## Ba₂SbAs₂ (P4/mbm)
r2SCAN+rVV10 results
ρλ figure of merit along the worst transport axis: 33.8 ×10⁻¹⁶ Ω m²

## Mg6Bi2PN (Fm-3m)
r2SCAN results
Bi 6s orbital occupancy per atom: 1.9
centre of gravity of the occupied Bi 6s states with respect to the top of the valence band: -10.42 eV
Bi 6p orbital occupancy per atom: 4.9
centre of gravity of the occupied Bi 6p states with respect to the top of the valence band: -1.89 eV
P 3p orbital occupancy per atom: 5.0
centre of gravity of the occupied P 3p states with respect to the top of the valence band: -2.97 eV

## C₅H₈BrCuF₂NO₂ (P2₁/m)
r2SCAN+rVV10 results
linear pressure coefficient of Eg: 29.0 meV/GPa
calculated dE_g/d ln V: -0.68 eV
calculated slope of the minimum direct gap vs. ln(V/V0): -0.78 eV
volume scaling exponent of the magnetic moment: -0.05
modulus of hydrostatic compression: 23.5 GPa

## Hf₂FePtBi₂ (I4̄2d)
r2SCAN results
E_form: -0.40 eV/atom